{"compound": "Au3Hf2", "space_group": "P4/nmm", "system": "(101)-oriented surface, film thickness 10.2 Å", "method": "r2SCAN", "density of states within about 0.2 eV of the Fermi energy [states/eV per atom]": 0.561}
{"compound": "dinickel boride", "space_group": "I4/mcm", "method": "r2SCAN", "unit-cell parameter a [Å]": 4.927, "unit-cell edge length c [Å]": 4.214, "experiment": "a = 4.99, c = 4.244 Å (CuAl2 type)"}
{"compound": "TiIrSi", "space_group": "Pnma", "system": "Co substituting for Ti, 1 in 8", "method": "HSE06", "remark": "doubtful: the cells may be in different spin or electronic states, so their differences needn't come from the stated change", "density of states within about 0.4 eV of the Fermi energy [states/eV per atom]": 0.275}
{"compound": "iron dititanate", "space_group": "P-1", "system": "neutral point defect V_Ti, 32-atom host supercell, chemical potentials taken from the elemental phases", "method": "MS0", "remark": "doubtful: it includes the strain energy of another functional's geometry", "E_f [eV]": 7.10}
{"compound": "LiAl3In2S4Se4", "space_group": "P-4", "method": "MS2", "remark": "doubtful: it includes the strain energy of another functional's geometry", "alloy formation enthalpy from the P-42m parent compounds LiIn5S4Se4 and LiAl5S4Se4 [meV atom⁻¹]": 2.329}
{"compound": "AlP", "space_group": "P42/mnm", "system": "(001) surface, 11.7 Å film", "method": "TASK", "E_vac − E_VBM [eV]": 5.94}
{"compound": "GaIn3As3Sb", "space_group": "Pm", "system": "point defect Zn_In (next to 2 As and 2 Sb), 1-in-12 replacement", "method": "SevenNet-l3i5 (machine-learned potential)", "substitutional energy [eV]": -0.27}
{"compound": "NiRu4Y5", "space_group": "P4/mmm", "system": "(110)-oriented surface, film thickness 4.8 Å", "method": "r2SCAN+rVV10", "vacuum work function [eV]": 3.06}
{"compound": "Ti2Ru", "space_group": "I4/mmm", "system": "Mo substituting for Ti, 1 in 18", "method": "HSE06", "substitutional energy [eV]": 0.26}
{"compound": "Pd3Co3Fe2", "space_group": "P3m1", "system": "(11-20)-oriented surface, film thickness 5.3 Å", "method": "PBEsol", "vacuum work function [eV]": 4.60}
{"compound": "MgRh4Se8", "space_group": "F-43m", "system": "(001) surface, 15.6 Å film", "method": "LDA", "vacuum work function [eV]": 5.60}
{"compound": "AlIrRuZr", "space_group": "F-43m", "system": "(110)-oriented surface, film thickness 4.4 Å", "method": "PET-OMat-S+D3(BJ) (machine-learned potential)", "surface energy σ [J/m²]": 2.57}
{"compound": "AlCu3Nb2", "space_group": "P6_3/mmc", "method": "r2SCAN", "density of states within about 0.4 eV of the Fermi energy [states/eV per atom]": 0.779, "spin polarization P close to the Fermi level [%]": -41.67, "largest atomic spin magnetic moment [μB]": 0.625}
{"compound": "Zn4PdIr2", "space_group": "I4/mmm", "method": "r2SCAN+D3(BJ)-ATM+SOC", "density of states within about 0.4 eV of the Fermi energy [states/eV per atom]": 0.254}
{"compound": "scandium niobate", "space_group": "C2/c", "system": "(010)-oriented surface, film thickness 10.5 Å", "method": "r2SCAN+D3(BJ)-ATM", "remark": "doubtful: the cells may differ in a second way, such as a distortion that only some of them made, so their differences needn't come from the stated change", "CBM depth below vacuum [eV]": 3.13}
{"compound": "Bi2Sb2STe5", "space_group": "P-1", "system": "point defect Sn_Sb, 1-in-6 replacement", "method": "HSE06+D3(BJ)", "substitutional energy [eV]": -0.23}
{"compound": "YScFe2CGe2", "space_group": "Cm", "system": "(010) surface, 5.8 Å film", "method": "HSE06", "remark": "doubtful: it includes the strain energy of another functional's geometry", "surface energy σ [J/m²]": 1.48}
{"compound": "Cs2ZnSnTe4", "space_group": "I-42m", "method": "LDA", "directionally averaged hole effective mass (harmonic mean) [m_0]": 0.490}
{"compound": "TlHg2CsTe4", "space_group": "I222", "method": "PBEsol+D3(BJ)", "remark": "doubtful: it relaxed to a cell whose proportions differ from the given one's by over 8%", "theoretical energy band gap [eV]": 0.72}
{"compound": "CaHfNi2", "space_group": "P4/mmm", "method": "SevenNet-0 (machine-learned potential)", "formation energy from the elements [eV per atom]": -0.29}
{"compound": "Mo5WTa2N8", "space_group": "P3m1", "system": "point defect Bi_Mo (site 2 of 5), dopant: Bi, 20%", "method": "PBEsol", "density of states within about 0.4 eV of the Fermi energy [states/eV per atom]": 0.402}
{"compound": "HfGe3O8", "space_group": "C2/m", "method": "PBEsol", "theoretical widest band gap in the vicinity of the Fermi level [eV]": 1.938, "theoretical occupied-unoccupied gap [eV]": 1.938}
{"compound": "Ni2PtCo", "space_group": "I4/mmm", "system": "(100)-oriented surface, film thickness 9.0 Å", "method": "PBEsol", "surface energy σ [J/m²]": 2.57}
{"compound": "CuInSn", "space_group": "P42/mmc", "method": "PBEsol", "remark": "without LO-TO splitting", "highest optical phonon frequency at Γ [cm^-1]": 170}